Calculated properties

According to DFT (r2SCAN), a Ga atom (bonded to 5 O; 3.94 Å from the defect) at an O vacancy (charge +2; the missing O was bonded to 1 Ga and 2 Zn; nearest metals Ga at 2.0 Å, Ga at 3.0 Å, Zn at 3.0 Å, Zn at 3.0 Å and Ga at 3.1 Å) in a-InGaZnO4 model prepared by cooling at 270 K/ps (remark: such values missed their lab check; a learned potential made the glass; includes a lasting rearrangement of the glass) has a quadrupole coupling C_Q of ⁷¹Ga of -18.7 MHz and a field-gradient asymmetry η of 0.68.
At the LAK on r2SCAN geometries level, a Ga atom (bonded to 4 O; 3.67 Å from the defect) at interstitial H (charge +1; as a hydroxyl; nearest metals Zn at 2.5 Å, Zn at 2.5 Å, Zn at 2.5 Å, Ga at 3.2 Å and Ga at 3.2 Å) in amorphous In-Ga-Zn oxide (In:Ga:Zn = 1:2:1) (remark: such values missed their lab check; a learned potential made the glass; the sign means little, as η is near 1) shows a quadrupole coupling C_Q of ⁷¹Ga of 12.5 MHz.